First-principles data

According to DFT (PBE), 2H-silicon carbide (space group P63mc) (starting from the wurtzite structure) (remark: doubtful: it includes the strain energy of another functional's geometry) has an energy per atom referenced to the P3m1 structure of 3.08 meV/atom.